DFT results

Q: What does PBEsol+DMFT give for hexagonal Y2Co12P7 (yttrium cobalt phosphide) [P-6]?
A: The largest long-lived d-shell local moment in the paramagnetic state is 0.445 Bohr magnetons and the largest instantaneous d-shell magnetic moment is 1.472 Bohr magnetons.

Q: What does PBEsol+DMFT give for O substituting for N (site 2 of 2) in Sc5MoN6 [C2/m] (1 in 18)?
A: The largest long-lived d-shell local moment in the paramagnetic state is 1.028 Bohr magnetons and the largest instantaneous d-shell magnetic moment is 1.947 Bohr magnetons.